DFT results

DFT-r2SCAN run on triclinic MgV₂Te₂O₁₀ (space group P1̄) finished: mean Mg Bader volume = 4.8 Å^3, mean V Bader volume = 6.5 Å^3, mean Te Bader volume = 16.4 Å^3, mean O Bader volume = 13.1 Å^3
DFT-r2SCAN run on rhombohedral Sc₄Rh₂Pt (space group R3̄m) finished: mean Sc Bader volume = 11.5 Å^3, mean Rh Bader volume = 30.2 Å^3, mean Pt Bader volume = 25.1 Å^3
DFT-r2SCAN run on orthorhombic Sr₃MgGeN₄ (space group Pnna) finished: mean Sr Bader volume = 18.1 Å^3, mean Mg Bader volume = 5.4 Å^3, mean Ge Bader volume = 9.7 Å^3, mean N Bader volume = 19.5 Å^3
DFT-r2SCAN run on tetragonal Ca₃MgAg₂ (space group P4/mmm) finished: mean Ca Bader volume = 16.2 Å^3, mean Mg Bader volume = 40.6 Å^3, mean Ag Bader volume = 36.8 Å^3